Calculated properties

InGaZnO4 (R3m) with Sc on 11.1% of the In sites (1.4×10²¹ cm⁻³), crystal with Ga and Zn in separate layers, periodic array of neutral dopants, at the undoped r2SCAN lattice, site symmetry m
functional: r2SCAN
remark: not checked against measurements; the cell's shape limits the site symmetry
average Sc nearest-neighbor distance: 2.150 angstrom
smallest first-neighbour distance around scandium: 2.142 angstrom
maximum nearest-neighbor (NN) distance d$_{max}$ of Sc: 2.158 angstrom
off-centre displacement of scandium: 0.02 angstrom
average first-nearest-neighbor (1NN) distance at the host site prior to substitution: 2.188 angstrom